Simulation summary

tetragonal MgZnS2 in No. 115 | r²SCAN+rVV10 | D_calc: 3.06 g cm⁻³ | energy relative to competing phases: 46 meV/atom | cohesive energy per atom: 3.70 eV per atom
trigonal MnPtSeO6 in No. 163 | r²SCAN+U | D_calc: 7.09 g cm⁻³ | energy relative to competing phases: 86 meV/atom
Pt2Si in P-62m | DFT (r2SCAN) | D_calc: 15.90 g cm⁻³ | energy relative to competing phases: 122 meV/atom | cohesive energy per atom: 5.99 eV per atom | electronic density of states at the Fermi level N(EF): 0.18 per eV per atom [observed: density 16.271 g/cm³ (β, Fe2P type, X-ray density)]
monoclinic Na2In2GeSe6 in No. 9 | r²SCAN+rVV10 | D_calc: 4.37 g cm⁻³ | energy relative to competing phases: -3 meV/atom | cohesive energy per atom: 3.35 eV per atom [observed: density 4.38 g/cm³ (monoclinic, calculated from X-ray cell)]
rhombohedral PbGe(BO3)2 in No. 148 | DFT (r2SCAN) | D_calc: 5.98 g cm⁻³ | energy relative to competing phases: 26 meV/atom | cohesive energy per atom: 5.73 eV per atom
C49 HfSi2 | DFT (r2SCAN) | D_calc: 8.03 g cm⁻³ | energy relative to competing phases: 10 meV/atom | cohesive energy per atom: 5.79 eV per atom | electronic density of states at the Fermi level N(EF): 0.21 per eV per atom [observed: density 7.98 g/cm³]
Nb2Cr2C3 in C2/m | DFT-PBEsol | D_calc: 7.21 g cm⁻³ | energy relative to competing phases: 12 meV/atom | electronic density of states at the Fermi level N(EF): 0.53 per eV per atom
tetragonal ScIn3S6 in No. 141 | DFT (r2SCAN) | D_calc: 4.07 g cm⁻³ | energy relative to competing phases: 24 meV/atom | cohesive energy per atom: 3.98 eV per atom
Y2Mn2O7 in Fd-3m | DFT (r2SCAN) | D_calc: 5.47 g cm⁻³ | energy relative to competing phases: -76 meV/atom | cohesive energy per atom: 6.09 eV per atom
rhombohedral NaLaSe2 in No. 166 | DFT (r2SCAN) | D_calc: 4.66 g cm⁻³ | energy relative to competing phases: -61 meV/atom | cohesive energy per atom: 4.55 eV per atom
cubic AgPd3S4 in No. 223 | r²SCAN+rVV10 | D_calc: 6.49 g cm⁻³ | energy relative to competing phases: 115 meV/atom | cohesive energy per atom: 3.85 eV per atom | electronic density of states at the Fermi level N(EF): 0.55 per eV per atom
orthorhombic La3RuAg in No. 63 | r²SCAN+rVV10 | D_calc: 7.17 g cm⁻³ | energy relative to competing phases: 24 meV/atom | cohesive energy per atom: 4.77 eV per atom | electronic density of states at the Fermi level N(EF): 0.74 per eV per atom